Simulation summary

crystal; case; theory; remark; result
F-terminated Si(111) with one F per top-layer Si atom; "etch step (*Si)SiF3 + HF(g) → *SiH + SiF4(g) (HF breaking the last Si-Si back bond; once the site has reacted with 2 F2), 1.15 nm² cell"; r²SCAN+rVV10; "not checked against measurements; an adsorbed atom starts beneath the surface"; "E_ads before reaction (negative = bound) -0.30 eV; reaction energy from the separated reactants to the separated products -1.91 eV; E(adsorbed products) − E(separated reactants) -2.25 eV; desorption energy (E_des) of the gas-phase product 0.35 eV"
α-cristobalite SiO2(101) with 4.9 single Si-OH groups per nm²; reaction O-H* + Hf(OiPr)4 → O-Hf(OiPr)3* + iPrOH (first ligand exchange), 1.63 nm² cell; HSE06-D3(BJ)//r²SCAN+rVV10; not checked against measurements; "E_ads before reaction (negative = bound) -1.64 eV; reaction energy from separated reactants to separated products -1.43 eV; reaction energy excluding product desorption (separated reactants to adsorbed products) -2.21 eV; E_des of the gaseous product 0.77 eV"
Si(001)-(2×1)-H surface; reaction SiH3(g) + H* → SiH4(g) (abstraction by a radical) at a surface Ge atom next to Ge, 2.36 nm² cell; HSE06-D3(BJ)//r²SCAN+rVV10 with a CCSD(T) cluster correction; not checked against measurements; "E_ads before reaction (negative = bound) -0.29 eV; reaction energy from separated reactants to separated products -0.83 eV; reaction energy excluding product desorption (separated reactants to adsorbed products) -1.11 eV; E_des of the gaseous product 0.28 eV"